Calculated properties

When a C atom (in C9H24NO3Si, which has no bond to the surface; bonded to 2 H, O and C; 4.1 Å above the adsorbate-free surface's top heavy atom; one of 2 alike) of reacted (3-aminopropyl)triethoxysilane (turned into C9H24NO3Si (with H from the slab, with no bond to the surface)) on H_fcc/Ru(0001) at θ_H = 1 (surface coverage 0.63 nm⁻²) is calculated with RPBE ΔSCF on r²SCAN+rVV10 geometries (remark: not checked against measurements; other products may be lower; the hole is probably overscreened in this small cell), the core-level C 1s binding-energy shift (relative to C bonded to 2 H, O and C in gaseous APTES, after adding the adsorbate-free surface's work function) is 0.29 eV. When the band of the O-H stretch of hydrogen-bonded OH bonded to Ga and In (the higher in wavenumber of 2 such; one mode per cell) at the reacting site before the step O-H* + O-SiH2(NEt2)* → (O)2SiH2* + HNEt2 (earlier: SiH2(NEt2)2 binds at O-H and loses NEt2 as HNEt2) on amorphous InGaZnO4 surface with 6.9 OH groups per nm² (1.2 nm² surface cell) is calculated with rev-vdW-DF2 (remark: such values missed their lab check in r2SCAN+rVV10; one small patch, and a learned potential made the glass), the wave number (harmonic) is 3257 cm-1. We ran hybrid DFT (HSE06) on a vacancy of O next to a vacancy of Y in cubic Y2O3 [Ia-3] (charge 0, spin 1/2, on the Y site with 6 O at a mean 2.28 Å, about C1 symmetry, nucleus: Y with 6 O at 2.12 to 2.39 Å, 2.39 Å from the atom with the most spin) (remark: this charge is never the stable one; the isotropic part lacks core polarization) and found that its ⁸⁹Y principal hyperfine coupling constant (smallest in magnitude) is 4.85 MHz, its intermediate-magnitude principal component of A(⁸⁹Y) is 5.07 MHz and its ⁸⁹Y HFC principal value (largest in magnitude) is 5.73 MHz. We ran hybrid DFT (HSE06) on N vacancy near the amorphous Al2O3/amorphous Si3N4 interface (depth 4.1 Å from interface 2 into amorphous Si3N4, site bonded to 2 Si, E_F at VBM(a-Si3N4), relative to gas-phase N2 molecules) (remark: one site in one model; its rebonding leaves an atom further out short of a bond; not converged with the cell's size; not checked against measurements) and found that its formation energy (q = +3) is -0.95 eV. When an O atom (bonded to 3 In and 1 Ga; 3.21 Å from the defect) at an O vacancy holding one H (charge +1; as H on metal; the missing O was bonded to 3 In and 1 Zn; nearest metals In at 2.0 Å, Zn at 2.0 Å, In at 2.3 Å, In at 2.4 Å and Ga at 3.2 Å) in amorphous oxide with a metal composition of In:Ga:Zn = 2:1:1 is calculated with LAK on r²SCAN geometries (remark: such values missed their lab check; a learned potential made the glass), the NQCC C_Q for ¹⁷O is 1.59 MHz. When a C atom (in CH3; bonded to 3 H, and to Ga of the surface; one of 2 alike) of reacted GaMe3 (split into CH3Ga (on Ga and N) and 2 × CH3 (on Ga)) on GaN(10-10) (clean surface) (surface coverage 1.01 nm⁻²) is calculated with HSE06 ΔSCF on r²SCAN+rVV10 geometries (remark: not checked against measurements; other products may be lower), the shift in carbon 1s binding energy from that of carbon bonded to 3 H and Ga in trimethylgallium vapour is -1.24 eV. When the band of the C-C stretch of CH bonded to two C and Rh (mixed with the bend of CH bonded to two C and Rh; the higher in wavenumber of 2 such; 2 modes per cell) at the reacting site before the step C5H5* + H* → CpH (earlier: CpH dissociates at a bond to H) on clean (111) surface of rhodium (1.0 nm² surface cell) is calculated with rev-vdW-DF2 (remark: not checked against measurements), the I_IR per cell (E ⊥ surface) is 0.0 km/mol. We ran B2GP-PLYP-D3(BJ)//ωB97X-D3(BJ) on the gas-phase dissociative electron attachment e⁻ + SbMe2Ph → SbMePh⁻ + CH3 (remark: not checked against measurements) and found that its thermodynamic threshold energy at 0 K is 1.20 eV. We ran DFT (r2SCAN) on Al on Si's site next to interstitial H in ZrSiO4 [I41/amd] (charge 0, C1 symmetry, local vibrational mode: the 2nd highest of 4, a bend or wag of H across its bond to O) (remark: may lie within the host's longitudinal optical band) and found that its ¹⁶O → ¹⁸O isotope shift of the harmonic frequency for an O atom 0.98 Å from the defect H atom is -2.5 cm-1. When interstitial Pd in orthorhombic Sb2Se3 [Pnma] is calculated with r²SCAN+rVV10 with HSE06 band edges (remark: a lower state may be missing; a charge may not be stable; a further charge may be stable), the highest stable charge state is 4 e. When interstitial H in amorphous In-Ga-Zn oxide (In:Ga:Zn = 3:2:1) (174-atom sample no. 1) is calculated with DFT (r2SCAN) (remark: a learned potential made the glass; the activation energy is too high, to judge by measurements), the minimax barrier for long-range diffusion starting at the lowest-energy site, charge state +1 is 1.16 eV. When a surface Al atom (bonded to 3 O, and to Cl of the adsorbate; 1.7 Å below the adsorbate-free surface's top heavy atom) beside reacted SiH2Cl2 (split into ClH3OSi (with OH from the slab, with no bond to the surface) and Cl (on Al)) on hydroxylated α-Al2O3(0001) surface with 5.1 terminal and 5.1 bridging OH groups per nm² (surface coverage 0.73 nm⁻²) is calculated with HSE06 ΔSCF on r²SCAN+rVV10 geometries (remark: its lab check passed, but had no case like this; other products may be lower), the Al 2p3/2 CLS relative to the substrate component is 0.07 eV. When vanadium on the scandium site in cubic scandium(III) oxide [Ia-3] (24d site, 6-fold O coordination, mean distance 2.12 Å) is calculated with DFT (r2SCAN), the unpaired electron number in the q = +2 state is 0.0, the unpaired electron number in the q = +1 state is 1, the unpaired electron number in the q = 0 state is 2, the unpaired electron number in the q = -1 state is 3, the on-site magnetic moment of V in the +1 charge state, integrated over the PAW sphere is 0.97 μ_B and the on-site magnetic moment of V in the 0 charge state, integrated over the PAW sphere is 1.81 μ_B. When niobium trialuminide [I4/mmm] (D022 structure, shear on the (001) plane in the [110] direction, remaining stresses relaxed to zero) is calculated with DFT (PBEsol), the Cauchy shear stress τ under 1.4% shear deformation is 1.54 GPa, the Cauchy shear stress τ under 3.5% shear deformation is 3.81 GPa, the Cauchy shear stress τ under 7% shear deformation is 7.47 GPa, the Cauchy shear stress τ under 10.5% shear deformation is 10.8 GPa, the Cauchy shear stress τ under 14% shear deformation is 13.7 GPa and the Cauchy shear stress τ under 17.5% shear deformation is 15.9 GPa. We ran CCSD(T)//ωB97X-D3(BJ) (ωB97X-V for some structures) on the gas-phase insertion reaction of SiF2 with RuOF4 giving RuO(SiF3)F3 (remark: the same calculation in ωB97M-V missed its lab check on activation energies; its basis overbinds saddles with such heavy atoms, so the barrier is probably too low) and found that its 298 K activation enthalpy for the singlet channel measured from the separated-reactant asymptote is -5.3 kJ/mol. We ran HSE06 ΔSCF on r²SCAN+rVV10 geometries on a Si atom (bonded to 3 O and C, and to O of the surface) of intact adsorbed Si(nPr)(OMe)3 on anatase TiO2(001) hydroxylated to 4.7 terminal OH groups/nm² (surface coverage 0.78 nm⁻²) (remark: not checked against measurements; the real surface's full reconstruction is left out) and found that its core-level Si 2p3/2 binding-energy shift (relative to Si bonded to 3 O and C in gaseous Si(nPr)(OMe)3) is 0.33 eV.